Simulation summary

1. Pu₃CaK₄O₁₂ [Im3̄m]: r²SCAN+U magnetic moment at the Pu site 1.97 Bohr magnetons
2. CuTiSiAs [P4/nmm]: r2SCAN mean Bader atomic volume of titanium 10.1 Å3, mean Bader atomic volume of copper 11.8 Å3, mean Bader atomic volume of silicon 16.7 Å3, mean Bader atomic volume of arsenic 19.7 Å3
3. Mo₃CsSe₃ [P6₃/m]: r²SCAN+rVV10 Mo quadrupolar coupling magnitude 3.53 MHz, max. NQR freq. (Mo) 0.983 MHz, electric field gradient (EFG) Vzz at selenium nuclei -9.07 ×10²¹ V/m², EFG asymmetry (Se) 0.59
4. C13H12ClN3O3S [P-1]: r²SCAN+rVV10 mean Bader atomic volume of carbon 9.9 Å3, mean Bader atomic volume of hydrogen 5.5 Å3, mean Bader atomic volume of oxygen 17.5 Å3, mean Bader atomic volume of nitrogen 14.2 Å3, mean Bader atomic volume of sulfur 5.7 Å3, mean Bader atomic volume of chlorine 31.2 Å3
5. SnCsSe₃ [P1̄]: r²SCAN+rVV10 pressure coefficient of the band gap dE_g/dP -159 meV/GPa, theoretical dE_g/d ln V 1.82 eV, theoretical volume deformation potential of the minimum direct band gap 0.94 eV, B 11.4 GPa
6. Ag₂CaBa₂ [P4/mbm]: r2SCAN stiffness matrix element C11 30.5 GPa, stiffness matrix element C12 16.4 GPa, stiffness matrix element C13 19.3 GPa, stiffness matrix element C33 34.3 GPa, stiffness matrix element C44 15.4 GPa, stiffness matrix element C66 12.9 GPa
7. FeAg₂F₅ [Immm]: r²SCAN+U largest sphere-integrated spin magnetic moment 4.06 Bohr magnetons
8. Mg3HfCu8 [P3m1]: r2SCAN unscreened Drude plasma frequency ħω_p 4.04 eV, lowest principal unscreened plasma frequency 3.33 eV, first (lowest) plasmon energy 12.23 eV, plasmonic quality factor −ε1/ε2 at 633 nm 0.73, total solar absorptance of an opaque surface 28 %, daylight transmittance of a 10 nm film 25 %
9. PtY₂Ge₂ [P4/mbm]: r2SCAN electron occupation of the 4p subshell per germanium atom 2.9, DOS-weighted average of E − EF over occupied Ge 4p states -3.38 eV
10. NiDyGe₃ [Cmmm]: r2SCAN average interband ε₂ between 800 and 2500 nm 25
11. SnAu [Fddd], tin-119 Mössbauer spectra: r2SCAN Sn Mössbauer isomer shift with respect to CaSnO₃ or SnO₂ 2.44 mm/s, quadrupole splitting ΔEQ of Sn -0.42 mm/s, electric field gradient (EFG) Vzz at tin nuclei 4.91 ×10²¹ V/m², EFG asymmetry (Sn) 0.51
12. Ca₂Sr₅ [C2/m]: r2SCAN magnetic moment 0.16 μB per atom
13. Ce₃LiSiS₇ [P6₃]: r2SCAN volume per atom 21.9 A^3/atom
14. MnH₆S₄O₁₆ [P2₁/c]: r²SCAN+U+rVV10 compression modulus 22 GPa
15. ScZr2Zn3 [P4/mmm]: r2SCAN compression modulus 102 GPa
16. BiEu₂Rb₂Sb [P4mm]: r²SCAN+rVV10 spontaneous magnetization 0.62 T